crystal & symmetry & functional & result & lab value \\
\hline
Na$_3$Ga$_3$W$_2$O$_{12}$ & Ia-3d, no. 230 & HSE06 hybrid DFT & calculated E$_g$^dir 4.22 eV & - \\
trizirconium tetranitride & Pnma, no. 62 & r2SCAN meta-GGA & calculated E$_g$^dir 0.20 eV & Zr3N4 (cubic Th3P4 type, I-43d): band gap 1.6 eV (direct; spectroscopy combined with theory, soft X-ray spectroscopy) \\
BaAcMgFeO$_5$ & P4mm, no. 99 & HSE06 hybrid DFT & calculated E$_g$^dir 3.59 eV; density ρ 6.84 g/cc; ΔE vs. competing phases 45 meV/atom & - \\
carborundum & R3m, no. 160 & HSE06 hybrid DFT & calculated E$_g$^dir 4.29 eV & SiC (cubic, F-43m): smallest direct gap 6.0 eV (300 K) \\
Sb$_2$SiO$_5$ & Cmc2$_1$, no. 36 & HSE06 hybrid DFT & calculated E$_g$^dir 4.37 eV; calculated E$_g$ (with SOC) 4.24 eV & - \\
BiMg$_2$AlMo$_6$O$_{24}$ & R3, no. 146 & HSE06 hybrid DFT & calculated E$_g$^dir 3.16 eV & - \\
Ba$_3$TaF$_{11}$ & Cmc2$_1$, no. 36 & HSE06 hybrid DFT & calculated E$_g$^dir 6.89 eV & - \\
LiMgGa$_3$SiTe$_2$Se$_6$ & P1, no. 1 & HSE06 hybrid DFT & calculated E$_g$^dir 2.84 eV; calculated E$_g$ (with SOC) 2.71 eV & - \\
CdGa$_2$Al$_2$SiSb$_6$ & I-42d, no. 122 & r²SCAN+rVV10 & calculated E$_g$^dir 0.87 eV & - \\
ZrSn$_3$O$_8$ & P-42$_1$m, no. 113 & HSE06 hybrid DFT & calculated E$_g$^dir 3.43 eV & - \\
Ge$_9$O$_{16}$ & P1, no. 1 & HSE06 hybrid DFT & calculated E$_g$^dir 1.82 eV & - \\
Ba$_2$MgTeO$_6$ & P-3m1, no. 164 & HSE06 hybrid DFT & calculated E$_g$^dir 4.54 eV & - \\